When orthorhombic zinc monoantimonide in Pbca (-1% [100] uniaxial strain) is calculated with MACE-MPA-0+D3(BJ) (machine-learned potential), the strain-induced change in total energy is 0.417 meV per atom and the σ_uniaxial (tensile > 0) is -0.548 GPa. When wurtzite SiGe in P6₃mc (-1.5% [1-100] uniaxial strain) is calculated with GFN1-xTB (tight binding), the strain-induced change in total energy is 1.800 meV per atom and the σ_uniaxial (tensile > 0) is -1.661 GPa. We ran DFT (PBE) on Ta2O5 in Pmmn (+0.5% biaxial strain in the (001) plane) and found that its strain-induced change in total energy is 0.921 meV per atom and its avg. in-plane stress (+ = tension) is 2.403 GPa. When hexagonal lanthanum oxysulfide (ε_biax = +2.4% in the (10-10) plane, all other strains zero) is calculated with SevenNet-0 (machine-learned potential), the strain-induced change in total energy is 13.92 meV per atom and the avg. in-plane stress (+ = tension) is 4.451 GPa. When W4S3Se2Te3 in Pm (+3% biaxial strain in the (001) plane, other dimensions held) is calculated with optB88-vdW, the strain-induced change in total energy is 25.48 meV per atom and the avg. in-plane stress (+ = tension) is 5.333 GPa. We ran DFT (PBE) on rhombohedral Al₂BiLaO₆ in R32 (-1.5% equibiaxial strain in (0001)) and found that its strain-induced change in total energy is 7.005 meV per atom and its avg. in-plane stress (+ = tension) is -6.551 GPa. We ran PET-OMAD-S (machine-learned potential) on WAlN2 in P3m1 (+1.2% biaxial strain in the (0001) plane) and found that its strain-induced change in total energy is 6.256 meV per atom and its avg. in-plane stress (+ = tension) is 7.200 GPa. We ran DFT (PBE) on orthorhombic GeSi₃O₈ in Cmmm (-1.5% equibiaxial strain in (010)) and found that its strain-induced change in total energy is 9.337 meV per atom and its avg. in-plane stress (+ = tension) is -12.15 GPa. We ran Vashishta (force field) on wurtzite InP in P63mc (+1.6% uniaxial strain along [1-100]) and found that its strain-induced change in total energy is 1.643 meV per atom and its σ_uniaxial (tensile > 0) is 1.259 GPa. When orthorhombic FeNa₂O₃ in Cmc2₁ (+1% equibiaxial strain in (001)) is calculated with SevenNet-0 (machine-learned potential), the strain-induced change in total energy is 0.570 meV per atom and the avg. in-plane stress (+ = tension) is 0.629 GPa. When trigonal GaAlIn₂SSe₃ in P3m1 (-1.6% [1-100] uniaxial strain) is calculated with PET-MAD-S 1.6+D3(BJ) (machine-learned potential), the strain-induced change in total energy is 1.561 meV per atom and the σ_uniaxial (tensile > 0) is -1.205 GPa. We ran DFT (PBE) on Ti2TaWCo8 in R3m (+2% biaxial strain in the (0001) plane) (remark: doubtful) and found that its strain-induced change in total energy is 12.24 meV per atom. When orthorhombic indium(III) antimonide in Immm (ε_biax = -1.5% in the (100) plane, all other strains zero) is calculated with PET-OMAD-S (machine-learned potential), the strain-induced change in total energy is 4.737 meV per atom and the avg. in-plane stress (+ = tension) is -1.972 GPa. When AlGa2N3 in Cmc21 (+1.2% uniaxial strain along [010]) is calculated with DFT (PBEsol), the strain-induced change in total energy is 1.452 meV per atom and the σ_uniaxial (tensile > 0) is 3.549 GPa. When tetragonal NiCo₄Si₁₀ in I4/mmm (-3% equibiaxial strain in (110)) is calculated with DFT (PBEsol), the strain-induced change in total energy is 15.95 meV per atom and the avg. in-plane stress (+ = tension) is -6.904 GPa. When trigonal Al₂PAs in P3m1 (+1% [11-20] uniaxial strain) is calculated with GFN1-xTB (tight binding), the strain-induced change in total energy is 0.589 meV per atom and the σ_uniaxial (tensile > 0) is 0.870 GPa. When hexagonal PbTaSe₂ in P-6m2 (-3% strain along the [11-20] axis, no transverse cell relaxation) is calculated with DFT-LDA (remark: doubtful), the strain-induced change in total energy is 9.853 meV per atom. We ran CHGNet 0.3.0 (machine-learned potential) on monoclinic Si₂CGe in Cm (ε_biax = +2% in the (001) plane, all other strains zero) (remark: doubtful: it relaxed to a cell whose proportions differ from the given one's by over 8%) and found that its strain-induced change in total energy is 10.87 meV per atom and its avg. in-plane stress (+ = tension) is 5.790 GPa. We ran DFT-LDA on orthorhombic NiNa₂O₂ in Immm (+3% strain along the [100] axis, no transverse cell relaxation) and found that its strain-induced change in total energy is 8.351 meV per atom and its σ_uniaxial (tensile > 0) is 7.469 GPa. When KNa3In2Al2 in P-4m2 (+1% uniaxial strain along [110]) is calculated with MACE-MPA-0 (machine-learned potential), the strain-induced change in total energy is 0.168 meV per atom and the σ_uniaxial (tensile > 0) is 0.209 GPa. We ran DFT-LDA on trigonal AlInN₂ in P3m1 (+2% equibiaxial strain in (10-10)) and found that its strain-induced change in total energy is 9.833 meV per atom and its avg. in-plane stress (+ = tension) is 6.070 GPa. When Ti4PtNi3Si4 in Pm (+2.4% biaxial strain in the (001) plane, other dimensions held) is calculated with CHGNet 0.3.0 (machine-learned potential), the strain-induced change in total energy is 14.88 meV per atom and the avg. in-plane stress (+ = tension) is 7.032 GPa. We ran PET-OMat-S (machine-learned potential) on hexagonal TiZr₂C in P6₃/mmc (+1.6% equibiaxial strain in (0001)) and found that its strain-induced change in total energy is 7.840 meV per atom and its avg. in-plane stress (+ = tension) is 4.413 GPa. We ran DFT (PBEsol) on monoclinic Ni₈SiGe₇ in Pm (ε_biax = +2.4% in the (001) plane, all other strains zero) and found that its strain-induced change in total energy is 16.01 meV per atom and its avg. in-plane stress (+ = tension) is 8.031 GPa.